Calculated properties

r2SCAN+rVV10 predicts that a Si dangling bond (backed by three Si) near the interface of Al2O3 on Si(001) (0.9 Å into the Si from interface 1, the upper (001) face of Si against Al2O3, total charge 0, reaction: Si• + HF → Si-F + H) (remark: one path at one site in one model; the start was held apart, and is no minimum; the released atom ends up bonded, not free; the path dips below its start; not checked against measurements) has a relative energy of the initial state (zero: separated neutral dangling bond and HF gas molecule) of -0.55 eV.

LC-ωPBE predicts that the •Ga≡N3 defect near the interface of SiO2 on polar-face GaN (0.7 Å into the GaN from interface 1, the Ga face, (0001), of GaN against SiO2, total charge 0, reaction: among the atoms of Ga• + HF, a step that breaks N-Ga, Ga-F and O-H and forms Ga-H, Ga-F and Ga-O) (remark: one path at one site in one model; not checked against measurements) has a relative energy of the initial state (zero: separated neutral dangling bond and HF gas molecule) of -1.34 eV, an energy of the final state with respect to the neutral dangling bond plus free HF of -0.05 eV and a ΔE(∞), reactants and products each at infinite separation of 0.50 eV.

r2SCAN gives a Si dangling bond (backed by two Si and one Ge, a centre of the Pb family) near the interface of SiO2 on Si0.75Ge0.25(001) pseudomorphic to Si (0.9 Å into the Si0.75Ge0.25 from interface 1, total charge 0, reaction: Si• + HF → Si-F + H) (remark: one path at one site in one model; the released atom ends up bonded, not free; not checked against measurements) a relative energy of the initial state (zero: separated neutral dangling bond and HF gas molecule) of -0.36 eV, a relative energy of the transition state (zero: separated neutral dangling bond and HF gas molecule) of 1.08 eV and a ΔE(∞), reactants and products each at infinite separation of 0.25 eV.

RPBE predicts that a C dangling bond back-bonded to three Si atoms near the interface of SiO2 on the polar (0001) and (000-1) faces of 4H-SiC (0.8 Å into the 4H-SiC from interface 2, the C face, (000-1), of 4H-SiC against SiO2, total charge 0, reaction: C• + HF → C-F + H) (remark: one path at one site in one model; not checked against measurements) has a relative energy of the initial state (zero: separated neutral dangling bond and HF gas molecule) of 0.78 eV, a relative energy of the transition state (zero: separated neutral dangling bond and HF gas molecule) of 3.34 eV, an energy of the final state with respect to the neutral dangling bond plus free HF of 2.58 eV and a ΔE(∞), reactants and products each at infinite separation of 2.37 eV.

LC-ωPBE predicts that a dangling bond on an As atom back-bonded to two Ga atoms close to the As-terminated GaAs(001)/Al2O3 interface (0.7 Å into the GaAs from interface 1, the upper As-terminated (001) face of GaAs against Al2O3, total charge 0, reaction: among the atoms of As• + HF, a step that breaks As-As, O-Al and F-H and forms As-H, As-As and Al-F) (remark: one path at one site in one model; an end point may not be fully relaxed; may include a change elsewhere in the stack; not checked against measurements) has a relative energy of the initial state (zero: separated neutral dangling bond and HF gas molecule) of -0.16 eV and a ΔE(∞), reactants and products each at infinite separation of 0.08 eV.

r2SCAN gives a Si dangling bond (backed by three Si, a centre of the Pb family) near the interface of SiO2 on (110) silicon (0.9 Å into the Si from interface 1, total charge 0, reaction: Si• + HF → Si-F + H) (remark: one path at one site in one model; the released atom ends up bonded, not free; not checked against measurements) a relative energy of the initial state (zero: separated neutral dangling bond and HF gas molecule) of -0.07 eV, a relative energy of the transition state (zero: separated neutral dangling bond and HF gas molecule) of 0.97 eV, an energy of the final state with respect to the neutral dangling bond plus free HF of -0.26 eV and a ΔE(∞), reactants and products each at infinite separation of 0.25 eV.

r2SCAN+rVV10 predicts that a Ga dangling bond (backed by three N) near the interface of Al2O3 on Al0.25Ga0.75N(0001) (0.9 Å into the Al0.25Ga0.75N from interface 1, the Ga face, (0001), of Al0.25Ga0.75N against Al2O3, total charge 0, reaction: Ga• + HF → Ga-F + H) (remark: one path at one site in one model; the released atom ends up bonded, not free; the reactants have a lower arrangement; not checked against measurements) has a relative energy of the initial state (zero: separated neutral dangling bond and HF gas molecule) of 0.06 eV.

r2SCAN gives a Si dangling bond (backed by three C) near the interface of Al2O3 on 4H-SiC(0001) (0.8 Å into the 4H-SiC from interface 1, the Si face, (0001), of 4H-SiC against Al2O3, total charge 0, reaction: Si• + HF → Si-F + H) (remark: one path at one site in one model; not checked against measurements) a relative energy of the initial state (zero: separated neutral dangling bond and HF gas molecule) of -0.45 eV, an energy of the final state with respect to the neutral dangling bond plus free HF of -0.33 eV and a ΔE(∞), reactants and products each at infinite separation of -0.73 eV.

HSE06 predicts that a Si dangling bond (backed by one Ge, one O and one Si) near the interface of HfO2/SiO2 on Si0.5Ge0.5(001) strained to Si (0.7 Å into the Si0.5Ge0.5 from interface 1, the upper (001) face of Si0.5Ge0.5 against SiO2, total charge 0, reaction: Si• + HF → Si-F + H) (remark: one path at one site in one model; the released atom ends up bonded, not free; an end point may not be fully relaxed; not checked against measurements) has a relative energy of the initial state (zero: separated neutral dangling bond and HF gas molecule) of -0.02 eV, a relative energy of the transition state (zero: separated neutral dangling bond and HF gas molecule) of 1.01 eV, an energy of the final state with respect to the neutral dangling bond plus free HF of -0.65 eV and a ΔE(∞), reactants and products each at infinite separation of -0.03 eV.

LC-ωPBE predicts that a Si₂Ge-back-bonded Ge dangling bond near the interface of SiO2 with strain-free Si0.25Ge0.75(001) (1.4 Å into the Si0.25Ge0.75 from interface 1, total charge 0, reaction: Ge• + HF → Ge-F + H) (remark: one path at one site in one model; the released atom ends up bonded, not free; not checked against measurements) has a relative energy of the initial state (zero: separated neutral dangling bond and HF gas molecule) of -0.11 eV, a relative energy of the transition state (zero: separated neutral dangling bond and HF gas molecule) of 1.74 eV and a ΔE(∞), reactants and products each at infinite separation of 1.17 eV.

RPBE gives a dangling bond of Ge3≡Ge• type near the Ge(001)/GeO2 interface (0.9 Å into the Ge from interface 1, total charge 0, reaction: Ge• + HF → Ge-F + H) (remark: one path at one site in one model; may include a change elsewhere in the stack; not checked against measurements) a relative energy of the initial state (zero: separated neutral dangling bond and HF gas molecule) of 0.25 eV and a ΔE(∞), reactants and products each at infinite separation of 2.02 eV.